{"formula": "gas-phase reaction WOF4(AsH3) → WOF4 + AsH3", "xc": "ωB97M-V//PBE0-D3(BJ)", "remark": "this method missed its lab check", "Gibbs free energy of reaction at 298 K and 1 bar [kJ/mol]": -7, "Gibbs free energy of reaction at 500 K and 1 bar [kJ/mol]": -36, "Gibbs free energy of reaction at 700 K and 1 bar [kJ/mol]": -64}